Simulation summary

formula; space group; system; theory; remark; result
GeSc2Se2Te2; Imm2; (100) surface, 8.5 Å film; PBE; -; ionization energy 4.63 eV
Si2CGe; P63mc; Ga substituting for Si (3-fold site), 25% Ga; LAK; -; density of states within about 0.4 eV of the Fermi level 0.121 states/eV per atom
orthorhombic platinum silicide; Pnma; Ge dopant on a Si site, 6.25% Ge-doped; PBEsol; -; "lattice constant a 5.590 Å; lattice constant b 3.614 Å; lattice constant c 5.928 Å; mean distance from the doped site to its 8 nearest neighbours 2.653 Å; change in volume per atom 0.556 %"
Ag₆InSn; P4/mmm; As dopant on a Sn site, +3% biaxial strain in the (001) plane, 1/4 doping; PET-OMat-S (machine-learned potential); doubtful: it relaxed to a cell whose proportions differ from the given one's by over 8%; substitution energy 0.33 eV
Tl2PbSnTe4; C2/m; -; LDA; -; calculated band gap 0.00 eV
fluorite-type AuGa₂; -; -; r2SCAN; -; bulk modulus 86 GPa
aluminum nitride (AlN); -; sheet; RPBE; -; ionization energy 5.19 eV
ordered Cd₀.₂₅Mg₀.₇₅Se₀.₅Te₀.₅; Cmm2; -; PET-OMAD-S+D3(BJ) (machine-learned potential); -; bulk modulus 44 GPa
ordered Ta₀.₅Nb₀.₅N; P6̄m2; neutral Nb antisite on the Ta site, cell size N_atoms = 36; LDA; -; density of states within about 0.4 eV of the Fermi level 0.099 states/eV per atom
ZnNiCr4Se8; F-43m; -; PBE; doubtful; "density of states within about 0.4 eV of the Fermi level 0.398 states/eV per atom; spin polarisation near the Fermi level 74.03 %; largest spin moment on one atom 2.878 μB; energy of mixing from NiCr2Se4 and ZnCr2Se4 in the Fd-3m structure 9.355 meV/atom"
FeMoSi₂; P2₁; -; PBE; -; magnetic moment 0.18 μB per atom
GeBiTe₂ (110) surface; P2/m; 6.2 Å thick film; PBEsol; doubtful; density of states within about 0.2 eV of the Fermi level 0.213 states/eV per atom
antimony oxybromide (SbOBr); P4/nmm; neutral Br-site vacancy, cell size N_atoms = 24; r²SCANh; -; calculated gap between filled and empty levels 0.000 eV
Sc₃GaB₅Al₃N₁₂; P31m; -; PBEsol; -; "mean electronic relative permittivity 6.340; long-wavelength refractive index (mean over directions) 2.518; birefringence (extraordinary less ordinary index) -0.115"
HfTaTe4; P-3m1; -; rev-vdW-DF2; -; density of states within about 0.4 eV of the Fermi level 0.438 states/eV per atom
NbWS₃Se; P3m1; Bi dopant on a Nb site, substitution level 1/4; PBE+D3(BJ); -; density of states within about 0.4 eV of the Fermi level 0.279 states/eV per atom